compound  space group  case  functional  remark  result
Si  C2/m  -0.8% biaxial strain in the (001) plane  GGA-PBE  -  lowest Γ-point phonon frequency excluding acoustic modes (imaginary reported as negative) 84.45 cm-1
SnGeS2  Pmn21  +5.4% shear strain between [001] and [100]  rev-vdW-DF2  doubtful: the k-points may have missed a band edge, or a crossing of bands  electron band mass 0.25 m_0
MnFeAs  P-62m  -  GGA-PBEsol  -  net magnetization 1.40 μB per atom
Ce2BiO2  I4/mmm  +1.5% biaxial strain in the (100) plane  GGA-PBEsol  -  spin polarization near EF 88.28 %; largest on-site spin moment 0.584 μB; strain energy 3.201 meV atom⁻¹; ⟨σ∥⟩ (tension positive) 1.588 GPa